* Sr3Ir4Sn4 (I-42m), neutral Sn-on-Ir antisite, 33-atom cell, from the pure elements: r²SCAN+SOC (remark: doubtful: it includes the strain energy of another functional's geometry) formation enthalpy 1.30 eV
* MgScRhPt (No. 216), neutral Sc_Rh defect, 32-atom cell, from the pure elements: r²SCAN formation enthalpy 1.65 eV
* In2Ga2As3Sb (Pmm2), neutral Sb-on-Ga antisite (next to 2 As and 2 Sb), 32-atom cell, from the pure elements: SCAN+rVV10 (remark: doubtful: it includes the strain energy of another functional's geometry) formation enthalpy 1.57 eV
* FrCdCl3 (No. 221), neutral Cd_i defect, 40-atom cell, from the pure elements: HSE (remark: doubtful: it includes the strain energy of another functional's geometry) formation enthalpy 3.74 eV
* YScAgIn (F-43m), neutral Sc-on-Y antisite, 32-atom cell, from the pure elements: PET-OMAD-S (machine-learned potential) formation enthalpy 0.09 eV
* Ta2Pd (Fmmm), neutral Ta-on-Pd antisite, 27-atom cell, Ta-rich: rev-vdW-DF2 (remark: doubtful: it includes the strain energy of another functional's geometry) formation enthalpy 1.00 eV
* MnNiZn6 (P4/mmm), neutral Zn vacancy (site 2 of 2), 32-atom cell, from the pure elements: SevenNet-0 (machine-learned potential) formation enthalpy 0.73 eV
* NaLiH2S2 (No. 5), neutral V_S defect, 24-atom cell, from the pure elements: PBEsol+D3 (remark: doubtful: it includes the strain energy of another functional's geometry) formation enthalpy 2.54 eV